First-principles data

Compound; Space group; Case; Method; Remark; Result
the gas-phase dissociative ionization e⁻ + HfF2(OH)2 → HfF(OH)2 + F⁺ + 2 e⁻; -; -; ωB97M-V//ωB97X-D3(BJ); not checked against measurements; thermochemical threshold at 0 K 24.38 eV
amorphous mixed oxide of indium, gallium and zinc in the atomic proportions 1:3:2; -; "Zn atom (bonded to 4 O; 3.27 Å from the defect) at interstitial H (charge -1; as a hydroxyl; nearest metals Ga at 2.4 Å, Zn at 2.6 Å, In at 3.0 Å, Ga at 3.1 Å and Zn at 3.3 Å)"; DFT-r2SCAN; "not checked against measurements; a learned potential made the glass; metals trap two of the electrons, and in HSE06 such forms are almost never as stable as charge +1; includes a lasting rearrangement of the glass; without the cell's charged background, about 0.2 eV higher per unit of positive charge; with the core hole its sign may differ"; "Zn 1s binding energy shift in the initial-state approximation, relative to the Zn mean in the pristine film -0.05 eV; Zn 1s binding energy shift without final-state effects, relative to the same atom in the absence of the defect 0.01 eV"
one extra Li atom in porous carbon-doped silicon oxide (SiCOH) with two methyl groups for each three Si; -; net charge 0, mean of per-cell minimum-energy sites; DFT-r2SCAN; "not checked against measurements; the glass is a bond-switching model"; "E_sol (ref. bulk Li) 1.00 eV; solution energy relative to a free Li atom -0.57 eV"
cyclo[CH(SiCl)CHCHCHCH] adsorbed on Sc/Si-terminated ScSi(010) (axes c < a < b); -; -; r²SCAN+rVV10//rev-vdW-DF2; "the same calculation in rev-vdW-DF2 missed its lab check; the program warned about an electronic state; some starts fell apart, so it may be short-lived"; formation energy with HCl(g), SiH₄(g), CH₄(g) and H₂(g) as reference species 5.35 eV
a-In-Ga-O (cation ratio In:Ga = 1:1); -; O atom (bonded to 2 In and 1 Ga at 1.81 to 2.14 Å), sample 2, generated by quenching, no defect introduced; HSE06 on r²SCAN geometries; "such values missed their lab check; a learned potential made the glass"; NQCC C_Q for ¹⁷O 5.41 MHz
α-Si₃N₄; -; yttrium atom occupying a silicon lattice site (YSi), substitutional on Wyckoff letter c (multiplicity 6), nitrogen coordination number 4, mean neighbour distance 1.74 Å; DFT-r2SCAN; -; "Y–N nearest-neighbour bond length for charge +2 2.20 Å; off-centre displacement of the Y atom at charge +2 2.09 Å; Y–N nearest-neighbour bond length for charge 0 2.21 Å; off-centre displacement of the Y atom at charge 0 2.01 Å; Y–N nearest-neighbour bond length for charge -1 2.09 Å; off-centre displacement of the Y atom at charge -1 0.19 Å"
decomposition of adsorbed Si(CH₃)(OC(CH₃)(CHC(CH₃)(O))) to adsorbed SiOC(CH₃)(CHC(CH₃)(O)) and adsorbed CH₃ on Ni(111); -; -; rev-vdW-DF2; this method missed its lab check; reaction barrier measured from the adsorbed reactant 1.47 eV
gaseous MoCl(PMe3)2; -; name: chlorobis(trimethylphosphine)molybdenum; ωB97M-V//ωB97X-D3(BJ); -; "electronic energy difference (sextet minus quartet) 0.20 eV; E_elec(S = 1/2) − E_elec(S = 3/2) 0.58 eV"
gaseous GaMe3(OH2); -; -; PBE0-D3(BJ); -; "r_min(Ga–C), centre to ligand 1.967 Å; longest Ga–C distance from central atom to ligand 1.979 Å; interatomic distance between the central gallium atom and the oxygen atom of the ligand 2.276 Å; IAO atomic charge at the Ga center 0.90 e; atoms-in-molecules (AIM) charge of the central Ga atom 1.38 e"
substitutional nitrogen at the O site in the 180° polarization domain wall lying on (100) in Pca2_1 Hf₀.₅Zr₀.₅O₂; -; with the tetragonal pattern reversed and the polar layers in register, cations ordered in planes that alternate along c, charge -1, defect at (0.25, 0.25, 0.25) of the non-polar parent's cell, 4-fold O site, one defect per 51 Å² of wall, wall moving with oxygen crossing the cation plane; PBEsol on r²SCAN+rVV10 geometries; not checked against measurements; pristine-wall migration barrier for the same area of wall 0.116 eV
monoclinic ZrO₂; P2₁/c; nitrogen interstitial (Nᵢ), charge +3, C1 symmetry, local vibrational mode: the highest of 3, mainly a stretch of O-N; DFT-r2SCAN; its lab check passed, but had no case like this; "harmonic ¹⁴N → ¹⁵N isotope shift for the defect N atom -24.4 cm-1; ¹⁶O → ¹⁸O isotope shift of the harmonic frequency for an O atom 1.26 Å from the defect N atom -24.9 cm-1"
conversion of adsorbed CH₂CHCHCH₂O and adsorbed oxygen into adsorbed CH₂CHCHCHO and adsorbed OH on Ir(211); -; -; harmonic transition-state theory on optB88-vdW//rev-vdW-DF2; the same calculation in rev-vdW-DF2 missed its lab check on barriers; "log10 of the forward rate constant in s⁻¹ at 200 °C, per site at unit coverages -10.2; log10 of the forward rate constant in s⁻¹ at 300 °C, per site at unit coverages -6.2; log10 of the forward rate constant in s⁻¹ at 400 °C, per site at unit coverages -3.3; base-10 logarithm of the per-site reverse rate constant in s⁻¹ at 300 °C and unit coverages -9.5"
adsorbed W cluster of size n = 6 on W(110); -; lowest-energy geometry found, no chemical reaction with the support; r²SCAN+rVV10; this method missed its lab check; "binding energy per atom relative to isolated adatoms (positive = bound) 0.53 eV; energy to remove one atom from the cluster as an isolated adatom 1.06 eV; energy per atom above the bulk-metal reference 0.92 eV; E_bind per atom, free-atom reference (positive = stable) 7.43 eV; E_frag (4 + 2 atoms, fragments adsorbed) 1.25 eV; E_frag (3 + 3 atoms, fragments adsorbed) 1.85 eV"
gas-phase ion-pair formation e⁻ + MoCp2(NH2) → MoCp2⁺ + NH2⁻ + e⁻; -; -; PBE0-D3(BJ)//ωB97X-D3(BJ); not checked against measurements; thermochemical threshold at 0 K 7.51 eV
the reaction W(N(CH3)2)* + H* → W* + HN(CH3)2* on Si-terminated tetragonal WSi2(112); -; -; RPBE//rev-vdW-DF2; only an estimate, as no saddle converged; ΔE‡ from the separately adsorbed reactants 1.85 eV
the reaction Mo(CO)(NO)* → Mo(NO)* + CO* on Mo(321); -; -; harmonic transition-state theory on optB88-vdW//rev-vdW-DF2; "the same calculation in rev-vdW-DF2 missed its lab check on barriers; a lower path, on which other bonds change too, may exist"; "base-10 logarithm of the forward reaction rate constant in s⁻¹ at 200 °C 4.7; base-10 logarithm of the forward reaction rate constant in s⁻¹ at 300 °C 6.2; base-10 logarithm of the forward reaction rate constant in s⁻¹ at 400 °C 7.2"
dissociative ionization of gaseous TaH₂F₂ into TaHF₂ + H⁺ + 2 e⁻ by electron impact; -; -; B2GP-PLYP-D3(BJ)//ωB97X-D3(BJ); "not checked against measurements; a ground state's spin is unsure"; thermochemical threshold at 0 K 16.57 eV
wurtzite AlN; -; vacancy-boron pair (VAl–BAl), minimum-energy configuration at every charge state; DFT-HSE06; not checked against measurements; "ΔE^f (q = -3, EF = Ev, hydrostatic, ΔV/V0 = -1.5%) -77 meV; ΔE^f (q = -3, EF = Ev, hydrostatic, ΔV/V0 = +1.5%) 55 meV; change in defect formation energy at -2% biaxial strain in the (001) plane for charge state -3, with the Fermi level at the VBM 534 meV; change in defect formation energy at +2% biaxial strain in the (001) plane for charge state -3, with the Fermi level at the VBM -736 meV; formation enthalpy change of the defect in charge state -3 with uniaxial loading along [100] to -1% strain, preferred orientation, Fermi energy at the valence-band edge 92 meV; formation enthalpy change of the defect in charge state -3 with uniaxial loading along [100] to +1% strain, preferred orientation, Fermi energy at the valence-band edge -170 meV"
nitrogen substituting for oxygen in amorphous InGaZnO₄ with a low density of 5.24 g/cm³; -; where the host O had bonds of 1.83 Å to Ga, 1.98 Å to Zn and 2.05 Å to In; HSE06 (relaxed in HSE06); "a learned potential made the glass; not checked against measurements, and a related check on crystals missed; one site in one model"; reaction energy ΔE for V_O (charge 0) + ½N₂ → filled site (charge -1) with EF at the conduction band minimum (negative if favourable) 0.68 eV
amorphous In-Ga-Zn oxide (In:Ga:Zn = 2:3:1); -; O atom (bonded to 2 In and 1 Ga at 1.86 to 2.20 Å), defect-free, quenched sample 1; LAK on r²SCAN geometries; "such values missed their lab check; a learned potential made the glass; the sign means little, as η is near 1"; NQCC C_Q for ¹⁷O 4.08 MHz
amorphous HfO2 with 6.7 OH per nm²; -; reaction O-H* + ZrCl4 → O-ZrCl3* + HCl, 1.19 nm² cell, gas at 10 Pa; transition-state theory on ωB97M-V//r²SCAN+rVV10; "r2SCAN+rVV10 missed its lab check on sticking probabilities; includes a surface proton's move; one patch of a glass that a learned potential made; with estimated vibrations"; "common logarithm of the net per-site reaction rate in s⁻¹ at 150 °C, competition from other reactions ignored 0.2; common logarithm of the net per-site reaction rate in s⁻¹ at 250 °C, competition from other reactions ignored 2.6; common logarithm of the net per-site reaction rate in s⁻¹ at 350 °C, competition from other reactions ignored 3.9; common logarithm of the net per-site reaction rate in s⁻¹ at 450 °C, competition from other reactions ignored 4.1"
anatase-type TiO₂ doped with 1 Ti-site In and 1 O-site Cl per 8 formula units; -; energetically most favorable arrangement found, stress-free cell (P1), referred to ideal anatase axes with a ≤ b, mechanically clamped single-domain response at 0 K; DFT (LDA); "the same calculation in r2SCAN+rVV10 missed its lab check; functionals give different forms of the anatase cell; functionals disagree on how polar it is; the cell is polar, so this may be a frozen ferroelectric's response; one mode may be slightly unstable"; "average static dielectric constant 47.3; static dielectric constant ε0 in the a direction 60.5; static κ along the b axis 56.4; total (ionic + electronic) dielectric constant in the c direction 24.9"
alpha-Al₂O₃; R-3c; oxygen–aluminum divacancy (VO–VAl), charge -1, atom: O with 3 Al at 1.74 to 1.84 Å, 2.0 Å from the defect; HSE06 ΔSCF on r²SCAN geometries; such values missed their lab check; O 1s core-level binding energy shift from the defect-free crystal -1.84 eV
amorphous mixed oxide of indium, gallium and zinc in the atomic proportions 5:1:6; -; O atom (bonded to 3 In and 1 Zn at 1.97 to 2.18 Å), sample 3, generated by quenching, no defect introduced; HSE06 on r²SCAN geometries; "such values missed their lab check; a learned potential made the glass; the sign means little, as η is near 1"; NQCC C_Q for ¹⁷O -1.53 MHz
gaseous TaCl4(NHtBu); -; name: (tert-butylamido)tetrachlorotantalum; B2GP-PLYP-D3(BJ)//ωB97X-D3(BJ); not checked against measurements; "ionisation energy (vertical) 9.89 eV; vertical electron affinity 1.64 eV; adiabatic electron affinity 2.05 eV; first VDE of the corresponding monoanion 2.34 eV"
gaseous ZrF2Cl2; -; name: dichlorodifluorozirconium; r²SCAN-D4//ωB97X-D3(BJ); -; ionisation energy (vertical) 11.69 eV
HfO₂:Ba (3.12 cat%) in the monoclinic P21/c phase with compensating V_O on 1.56% of sites; -; polar-phase (001) in-plane lattice, ε∥ = -1%, this phase in its lowest-energy epitaxial orientation, single quasirandom Hf₃₁BaO₆₃ supercell; HSE06 on r²SCAN+rVV10 geometries; not checked against measurements; total energy relative to the ferroelectric orthorhombic (Pca2_1) film -40.2 meV per formula unit
TiN(111), with a full layer of NH in the places of the next N; -; "etch step *Ti + *NH2 + HF(g) → *Ti-F + NH3(g) (HF turning NH2 into NH3; once the site has reacted with 1 HF), 0.93 nm² supercell"; rev-vdW-DF2//r²SCAN+rVV10; not checked against measurements; "barrier height measured from the adsorbed state 0.31 eV; ΔETS (relative to the separated reactants) -0.16 eV; barrier for the reverse step, starting from the adsorbed products 0.33 eV"
gas-phase reaction AlH2(MeCp) → AlH + MeCpH; -; MeCpH: 1-methylcyclopentadiene; optB88-vdW//PBE0-D3(BJ); not checked against measurements; reaction enthalpy at 298 K 190.0 kJ mol⁻¹
Mn(SiCl₃)(CO)₅ (solid); -; molecular solid, P21/c, 8 f.u. per primitive cell; rev-vdW-DF2; "this method missed its lab check on differences between like compounds; melting and decomposition are ignored; this method overstates metal-organics' vapor pressures, on average over tenfold; a very soft mode may overstate the entropy and pressure; this functional's sublimation energies depend on the pseudopotentials"; "log10 vapour pressure (Pa) at -25 °C -1.3; log10 vapour pressure (Pa) at 25 °C 1.6; log10 vapour pressure (Pa) at 75 °C 3.7; solid–vapour equilibrium temperature at 1 Torr 308 K"
thermal ALD of CoSi2 on Si-terminated CoSi2(111) from Co(acac)2, then SiH3N(CH3)2; -; doses: 10 Pa for 2 s then 100 Pa for 10 s, with 5 s purges, acac: acetylacetonate; a mean-field microkinetic model on RPBE//rev-vdW-DF2 (worse than guessing on published processes); "this model missed its lab check; growth from the precursor alone may be false; the model has no sink for the precursor's carbon, so any that stays limits growth; saturation is unsure, as dense layers rebuild the surface; no growth of CoSi2; that may be false, as this functional puts deposition too far uphill"; "net Co GPC at 400 °C 0.00 atoms/nm²; net Si GPC at 400 °C 0.00 atoms/nm²"
GaAs; F-43m; Sb on Ga's site at the coherent twin boundary on (111), a rotation twin, charge 0; HSE06 on r²SCAN geometries (VASP); not checked against measurements; "segregation energy at the site closest to the fault plane (negative = bound) -0.074 eV; E_seg at the most stable site near the fault, negative for binding -0.180 eV"